Task: estimate the the Bethe-Salpeter equation (on r2SCAN's bands) result for KZnScS$_3$ (space group Cmcm).
Answer: binding energy of the lowest singlet exciton by the Bethe-Salpeter equation 0.518 eV, height of the first bright exciton above the lowest singlet 0.000 meV, separation of the lowest singlet from the first that isn't dark 0.000 meV, total oscillator strength of the first bright exciton 0.72 per nm³, best-polarised oscillator strength of the first bright exciton 2.2 per nm³ and height of the lowest singlet exciton above the lowest triplet 67.4 meV

Task: estimate the the Bethe-Salpeter equation (on r2SCAN's bands) result for LiZrCl$_4$ (space group P2/m).
Answer: binding energy of the lowest singlet exciton by the Bethe-Salpeter equation 1.515 eV and height of the lowest singlet exciton above the lowest triplet 460.4 meV

Task: estimate the the Bethe-Salpeter equation (on r2SCAN's bands) result for Y$_3$Cl$_7$ (space group P3m1).
Answer: binding energy of the lowest singlet exciton by the Bethe-Salpeter equation 1.376 eV, height of the first bright exciton above the lowest singlet 0.000 meV, total oscillator strength of the first bright exciton 0.17 per nm³, best-polarised oscillator strength of the first bright exciton 0.3 per nm³ and height of the lowest singlet exciton above the lowest triplet 540.8 meV

Task: estimate the the Bethe-Salpeter equation (on r2SCAN's bands) result for Hg2SbF7 (space group C2/m).
Answer: binding energy of the lowest singlet exciton by the Bethe-Salpeter equation 1.351 eV, height of the first bright exciton above the lowest singlet 0.000 meV, total oscillator strength of the first bright exciton 3.68 per nm³, best-polarised oscillator strength of the first bright exciton 11.0 per nm³ and height of the lowest singlet exciton above the lowest triplet 891.1 meV

Q: What does the Bethe-Salpeter equation (on r2SCAN's bands) give for RbIrPbH$_6$ (space group F$\bar{4}$3m)?
A: The binding energy of the lowest singlet exciton by the Bethe-Salpeter equation is 0.271 eV, the separation of the lowest singlet from the first that isn't dark is 0.000 meV and the height of the lowest singlet exciton above the lowest triplet is 87.2 meV.

Q: What does the Bethe-Salpeter equation (on r2SCAN's bands) give for KAgO (space group I4/mmm)?
A: The binding energy of the lowest singlet exciton by the Bethe-Salpeter equation is 0.790 eV, the height of the first bright exciton above the lowest singlet is 331 meV, the total oscillator strength of the first bright exciton is 0.43 per nm³, the best-polarised oscillator strength of the first bright exciton is 0.6 per nm³ and the height of the lowest singlet exciton above the lowest triplet is 231.7 meV.

Q: What does the Bethe-Salpeter equation (on r2SCAN's bands) give for CuNbF$_6$ (space group R$\bar{3}$)?
A: The binding energy of the lowest singlet exciton by the Bethe-Salpeter equation is 0.588 eV, the height of the first bright exciton above the lowest singlet is 0.000 meV, the total oscillator strength of the first bright exciton is 2.08 per nm³ and the height of the lowest singlet exciton above the lowest triplet is 123.0 meV.

Q: What does the Bethe-Salpeter equation (on r2SCAN's bands) give for MgZnO2 (space group F-43m) (gap: G0W0)?
A: The binding energy of the lowest singlet exciton by the Bethe-Salpeter equation is 0.319 eV, the height of the first bright exciton above the lowest singlet is 0.000 meV, the separation of the lowest singlet from the first that isn't dark is 0.000 meV, the total oscillator strength of the first bright exciton is 1.20 per nm³, the best-polarised oscillator strength of the first bright exciton is 1.2 per nm³ and the height of the lowest singlet exciton above the lowest triplet is 30.5 meV.

Task: estimate the the Bethe-Salpeter equation (on r2SCAN's bands) result for K$_2$AgAs (space group Cmcm).
Answer: binding energy of the lowest singlet exciton by the Bethe-Salpeter equation 0.241 eV

Q: What does the Bethe-Salpeter equation (on r2SCAN's bands) give for boron oxyfluoride (BOF) (space group Pca2$_1$) (gap: G0W0)?
A: The binding energy of the lowest singlet exciton by the Bethe-Salpeter equation is 1.571 eV, the separation of the lowest singlet from the first that isn't dark is 0.000 meV and the height of the lowest singlet exciton above the lowest triplet is 414.6 meV.

Q: What does the Bethe-Salpeter equation (on r2SCAN's bands) give for Ba2O(CN2) (space group R-3m)?
A: The binding energy of the lowest singlet exciton by the Bethe-Salpeter equation is 0.537 eV and the height of the lowest singlet exciton above the lowest triplet is 44.0 meV.

Task: estimate the the Bethe-Salpeter equation (on r2SCAN's bands) result for Be(OH)2 (space group P212121) (gap: G0W0).
Answer: binding energy of the lowest singlet exciton by the Bethe-Salpeter equation 1.086 eV, height of the first bright exciton above the lowest singlet 413 meV, separation of the lowest singlet from the first that isn't dark 413 meV, total oscillator strength of the first bright exciton 1.70 per nm³, best-polarised oscillator strength of the first bright exciton 5.1 per nm³ and height of the lowest singlet exciton above the lowest triplet 147.7 meV

Q: What does the Bethe-Salpeter equation (on r2SCAN's bands) give for Li$_3$SiB$_3$O$_8$ (space group P2) (gap: G0W0)?
A: The binding energy of the lowest singlet exciton by the Bethe-Salpeter equation is 0.863 eV, the separation of the lowest singlet from the first that isn't dark is 0.000 meV and the height of the lowest singlet exciton above the lowest triplet is 84.9 meV.

Q: What does the Bethe-Salpeter equation (on r2SCAN's bands) give for Cs3H2(SH) (space group Pmm2)?
A: The binding energy of the lowest singlet exciton by the Bethe-Salpeter equation is 0.949 eV, the height of the first bright exciton above the lowest singlet is 27 meV, the separation of the lowest singlet from the first that isn't dark is 27 meV, the total oscillator strength of the first bright exciton is 0.46 per nm³, the best-polarised oscillator strength of the first bright exciton is 1.4 per nm³ and the height of the lowest singlet exciton above the lowest triplet is 307.9 meV.

Task: estimate the the Bethe-Salpeter equation (on r2SCAN's bands) result for Cs$_2$RbCoCl$_6$ (space group Fm$\bar{3}$m).
Answer: binding energy of the lowest singlet exciton by the Bethe-Salpeter equation 2.793 eV, height of the first bright exciton above the lowest singlet 1892 meV and height of the lowest singlet exciton above the lowest triplet 626.1 meV

Task: estimate the the Bethe-Salpeter equation (on r2SCAN's bands) result for malayaite (CaSnSiO$_5$).
Answer: binding energy of the lowest singlet exciton by the Bethe-Salpeter equation 0.625 eV, height of the first bright exciton above the lowest singlet 370 meV, separation of the lowest singlet from the first that isn't dark 370 meV, total oscillator strength of the first bright exciton 0.74 per nm³, best-polarised oscillator strength of the first bright exciton 2.2 per nm³ and height of the lowest singlet exciton above the lowest triplet 183.1 meV

Task: estimate the the Bethe-Salpeter equation (on r2SCAN's bands) result for Zn$_2$MoO$_4$Br$_2$ (space group C2).
Answer: binding energy of the lowest singlet exciton by the Bethe-Salpeter equation 1.877 eV, height of the first bright exciton above the lowest singlet 247 meV, total oscillator strength of the first bright exciton 0.12 per nm³ and height of the lowest singlet exciton above the lowest triplet 415.5 meV

Task: estimate the the Bethe-Salpeter equation (on r2SCAN's bands) result for CsHBr2 (space group Immm).
Answer: binding energy of the lowest singlet exciton by the Bethe-Salpeter equation 1.503 eV, height of the first bright exciton above the lowest singlet 0.000 meV, separation of the lowest singlet from the first that isn't dark 0.000 meV, total oscillator strength of the first bright exciton 9.76 per nm³, best-polarised oscillator strength of the first bright exciton 29.3 per nm³ and height of the lowest singlet exciton above the lowest triplet 1096.0 meV

Q: What does the Bethe-Salpeter equation (on r2SCAN's bands) give for Rb$_3$H$_2$(OH) (space group Cmc2$_1$)?
A: The binding energy of the lowest singlet exciton by the Bethe-Salpeter equation is 1.199 eV, the height of the first bright exciton above the lowest singlet is 65 meV, the separation of the lowest singlet from the first that isn't dark is 65 meV, the total oscillator strength of the first bright exciton is 2.05 per nm³, the best-polarised oscillator strength of the first bright exciton is 6.2 per nm³ and the height of the lowest singlet exciton above the lowest triplet is 430.5 meV.

Q: What does the Bethe-Salpeter equation (on r2SCAN's bands) give for LiGaCl4 (space group P21/c)?
A: The binding energy of the lowest singlet exciton by the Bethe-Salpeter equation is 1.654 eV, the height of the first bright exciton above the lowest singlet is 150 meV, the separation of the lowest singlet from the first that isn't dark is 13 meV, the total oscillator strength of the first bright exciton is 0.14 per nm³, the best-polarised oscillator strength of the first bright exciton is 0.4 per nm³ and the height of the lowest singlet exciton above the lowest triplet is 369.8 meV.

Q: What does the Bethe-Salpeter equation (on r2SCAN's bands) give for Y2O2(CN2) (space group P-3m1)?
A: The binding energy of the lowest singlet exciton by the Bethe-Salpeter equation is 0.858 eV, the height of the first bright exciton above the lowest singlet is 669 meV and the total oscillator strength of the first bright exciton is 0.35 per nm³.

Task: estimate the the Bethe-Salpeter equation (on r2SCAN's bands) result for double perovskite Sr2CdWO6 (space group #14) (gap: G0W0).
Answer: binding energy of the lowest singlet exciton by the Bethe-Salpeter equation 1.166 eV, height of the first bright exciton above the lowest singlet 401 meV, separation of the lowest singlet from the first that isn't dark 286 meV, total oscillator strength of the first bright exciton 0.47 per nm³, best-polarised oscillator strength of the first bright exciton 1.4 per nm³ and height of the lowest singlet exciton above the lowest triplet 362.3 meV

Q: What does the Bethe-Salpeter equation (on r2SCAN's bands) give for VSbO4 (space group P21/m)?
A: The binding energy of the lowest singlet exciton by the Bethe-Salpeter equation is 0.645 eV, the height of the first bright exciton above the lowest singlet is 0.000 meV, the total oscillator strength of the first bright exciton is 0.62 per nm³, the best-polarised oscillator strength of the first bright exciton is 1.9 per nm³ and the height of the lowest singlet exciton above the lowest triplet is 139.0 meV.

Q: What does the Bethe-Salpeter equation (on r2SCAN's bands) give for Li$_3$AgCr$_2$O$_8$ (space group C2/m)?
A: The binding energy of the lowest singlet exciton by the Bethe-Salpeter equation is 0.834 eV, the height of the first bright exciton above the lowest singlet is 0.000 meV, the total oscillator strength of the first bright exciton is 0.20 per nm³, the best-polarised oscillator strength of the first bright exciton is 0.6 per nm³ and the height of the lowest singlet exciton above the lowest triplet is 202.2 meV.